| Formula | System | Functional | Remark | Result |
|---|---|---|---|---|
| wurtzite Al$_{0.75}$Sc$_{0.25}$N with 8.33% Y on the cation sublattice | (0001) film biaxially strained by -1%, one Al$_{32}$Sc$_{12}$Y$_{4}$N$_{48}$ SQS, P reversal in 48 f.u., lowest path found, path unconstrained | DFT (LDA) | not checked against measurements | energy barrier for polarization reversal 66.0 meV per formula unit |
| polar Pca2₁ phase of ZrO$_{2}$ with 3.12 cat.% Sn | stress-free, one Zr$_{31}$SnO$_{64}$ SQS, most favourable unconstrained ferroelectric reversal path identified in a cell of 32 f.u. | r2SCAN+rVV10 | not checked against measurements | energy barrier for polarization reversal 38.6 meV per formula unit |
| polar Pca2₁ phase of ZrO$_{2}$ with 6.25 cat.% Sn | unstressed, one Zr$_{30}$Sn$_{2}$O$_{64}$ SQS, uniform polarization inversion, polar → tetragonal → reversed polar | DFT-r2SCAN | not checked against measurements | energy barrier for polarization reversal 38.4 meV per formula unit; end-point energy difference of the switching path (final minus initial) at fixed dopant arrangement 1.2 meV per formula unit; P$_{sp}$ (half the switching charge along c) 48.8 μC cm⁻² |
| wurtzite Al0.67Sc0.33N with La on 16.7% of the cation sites | stress-free, one quasi-random Al24Sc16La8N48 cell, uniform polarization reversal through the layered hexagonal structure | DFT-r2SCAN | not checked against measurements | energy barrier for polarization reversal 157.2 meV per formula unit; end-point energy difference of the switching path (final minus initial) at fixed dopant arrangement 2.7 meV per formula unit; P$_{sp}$ (half the switching charge along c) 96.1 μC cm⁻² |